RhNiZn₂ in No. 123, neutral Zn-on-Rh antisite defect (Zn(Rh)), 32-atom supercell by OFR2 -> density of states within about 0.4 eV of the Fermi level 0.342 states/eV per atom
CrCo₅As in No. 123 by r2SCAN (remark: doubtful) -> density of states within about 0.4 eV of the Fermi level 0.890 states/eV per atom, spin polarisation near the Fermi level -73.91 %, largest spin moment on one atom 2.431 μB
B2 CoSi, W substitutional on Co (W(Co)), W doping level: 12.5% by r2SCAN -> lattice constant a 2.802 Å, mean distance from the doped site to its 8 nearest neighbours 2.472 Å, change in volume per atom 4.372 %
Ti3Pt2NiGe3 in P3m1, (11-20) surface, 8.2 Å film by N12-SX -> electron affinity 3.8 eV
triclinic CaGe₂O₅, C substitutional on O (C(O)) (site 4 of 5), C doping level: 10% by HSE06 -> calculated widest gap near the Fermi level 3.126 eV, calculated gap between filled and empty levels 3.126 eV, net spin moment of the cell 2 μB
YbH2O2Cl in P21/m by HSE06 -> density of states within about 0.4 eV of the Fermi level 0.387 states/eV per atom
VPd₂Ag in No. 123 by MACE-MPA-0 (machine-learned potential) -> shear modulus (Hill average) 46.74 GPa, Young's modulus (Hill average) 125.0 GPa, elastic constant C11 222.0 GPa, elastic constant C12 58.79 GPa, elastic constant C13 101.1 GPa, elastic constant C33 183.6 GPa
PtPdS4 in C2/m by SevenNet-l3i5 (machine-learned potential) (remark: doubtful: it includes the strain energy of another functional's geometry) -> energy of formation -0.3 eV/atom
ordered Mn₈Si₀.₅Ge₀.₅ in No. 12 by r2SCAN+rVV10 -> volume 11 Å³/atom
Cu₂ZnSiS₃Se in No. 8, (010) surface, thickness t = 11.1 Å by PET-MAD-S 1.6 (machine-learned potential) -> surface energy 0.6 J/m2
ZrCuSn in P-6m2, Pb substituting for Sn, 1 in 12 by HSE06 -> substitution energy 0.8 eV
HfTe₃ in No. 11, Zr substitutional on Hf (Zr(Hf)), 1/8 substitution by r2SCAN+D3(BJ) -> density of states within about 0.4 eV of the Fermi level 0.296 states/eV per atom